Simulation summary

hybrid DFT (HSE06) predicts that As replacing O in HZO in P-1 (an ordered alloy, on the 2i site with 1 Hf + 2 Zr + 1 O neighbours at a mean 2.20 Å) has a distance from the As atom to its nearest neighbour, O (charge +5) of 1.76 Å, a displacement of the As atom from the lattice site (charge +5) of 1.93 Å, a distance from the As atom to its nearest neighbour, O (charge +3) of 1.81 Å, a displacement of the As atom from the lattice site (charge +3) of 1.35 Å, a distance from the As atom to its nearest neighbour, O (charge +1) of 1.98 Å and a displacement of the As atom from the lattice site (charge +1) of 1.38 Å.
DFT (r2SCAN) predicts that As replacing Li in LiNbO3-type lithium tantalate has a distance from the As atom to its nearest neighbour, O (charge +4) of 1.82 Å, a displacement of the As atom from the lattice site (charge +4) of 0.25 Å, a distance from the As atom to its nearest neighbour, O (charge +2) of 2.00 Å and a displacement of the As atom from the lattice site (charge +2) of 0.13 Å.